DFT results

crystal & space group & system & functional & remark & result \\
\hline
calcite-type InBO3 & R-3c & -1.5% biaxial strain in the (0001) plane, other dimensions held & HSE06@PBE & - & calculated direct gap E$_g$,dir 5.501 eV \\
Cd$_2$SeTe & P3m1 & under biaxial strain of +1.6% in the (0001) plane & bond-order (force field) & without LO-TO splitting & top zone-centre optical mode 210 cm⁻¹ \\